Within DFT-PBEsol, HLi4P (I41/a, no. 88) is found to have a volume of 14.0 Å³ per atom.